Computed values

Task: estimate the HSE06 result for the (11-20) face of NiPtFe2 [R-3m] (thickness t = 7.8 Å).
Answer: electron work function 4.4 eV

Task: estimate the PBEsol result for a (111)-oriented film of RhIr3 (approximately 9 Å thick) (remark: doubtful).
Answer: density of states within about 0.2 eV of the Fermi energy 1.137 states/eV per atom

Task: estimate the HSE06 result for a neutral In vacancy (site 2 of 2) in Sc4In3AlN8 [Pmm2] (32-atom cell).
Answer: calculated width of the largest electronic gap close to E_F 1.286 eV and calculated HOMO-LUMO energy gap ΔE_HL 0.000 eV

Q: What does LDA give for the (010) face of CdK2O2 [Pbcn] (thickness t = 6.1 Å) (remark: doubtful: the cells may differ in a second way, such as a distortion that only some of them made, so their differences needn't come from the stated change)?
A: The ionization potential (IP) is 2.7 eV.

Q: What does WC give for a neutral Cu-on-Sn antisite in SnCuNi2 [P4/mmm] (32-atom host supercell)?
A: The density of states within about 0.4 eV of the Fermi energy is 0.503 states/eV per atom.

Task: estimate the HSEsol result for a neutral H interstitial defect in AgCs2Cl3 [Pnma] (48-atom host supercell).
Answer: calculated width of the largest electronic gap close to E_F 1.690 eV, calculated HOMO-LUMO energy gap ΔE_HL 1.690 eV, total spin moment per cell 1 μB and highest spin moment of any atom 0.298 μB

Task: estimate the r2SCAN result for Cs-site Sr in PtCs2F6 [P-3m1] (25% Sr-doped).
Answer: a-axis length 6.287 Å, c-axis length 4.853 Å, avg. dopant–NN distance (12 neighbors) 2.968 Å and per-atom volume change ΔV/V_0 -4.372 %

Q: What does HSE06 give for Al-site As in AlTi3C2 [P63/mmc] (on 1 of 8 sublattice sites)?
A: The energy of substitution is -0.8 eV.